Computed values

compound & space group & system & theory & remark & result \\
\hline
Ir$_2$AlO$_6$ & P4$_2$/mnm, No. 136 & species: O2 & DFT-r2SCAN & - & energy to give off O2 0.95 eV per molecule; mass that the first step gives off as O2 1.6 % \\
W$_2$ZnLi$_2$O$_8$ & P$\bar{1}$, No. 2 & - & r²SCAN+U & - & energy to give off O2 6.12 eV per molecule; mass that the first step gives off as O2 8.3 % \\
AgGaO2 & Pna21 & - & DFT-HSE06 & the crystal is unstable & energy to give off O2 0.27 eV per molecule \\
IrCaSr$_2$O$_6$ & P2$_1$/c, No. 14 & - & DFT-r2SCAN & - & energy to give off O2 3.20 eV per molecule; mass that the first step gives off as O2 5.3 % \\